First-principles data

Q: What does DFT-HSE06 give for LiCa₄TaNb₂O₁₂ [I4/mmm]?
A: The formation energy from the elements is -2.88 eV per atom.

Q: What does DFT-r2SCAN give for TaMoCo₄ [P3̄m1]?
A: The formation energy from the elements is -0.04 eV per atom.

Task: estimate the DFT-PBEsol result for AgAl2S3I [Cm].
Answer: formation energy from the elements -0.83 eV per atom

Q: What does DFT-r2SCAN give for SrCuO2 [Cmcm]?
A: The formation energy from the elements is -1.80 eV per atom.

Q: What does PBEsol+D3 give for InGaMgO₄ [R3m]?
A: The formation energy from the elements is -2.16 eV per atom.

Task: estimate the DFT-r2SCAN result for PbCd₄Te₅ [R3m].
Answer: formation energy from the elements -0.49 eV per atom

Q: What does DFT-r2SCAN give for Hf₂IrRhMn₂Ga₂ [P4̄m2]?
A: The formation energy from the elements is -0.56 eV per atom.

Q: What does AM05 give for Pd4NiAuIn6 [I4/mmm] (remark: doubtful: it includes the strain energy of another functional's geometry)?
A: The formation energy from the elements is -0.38 eV per atom.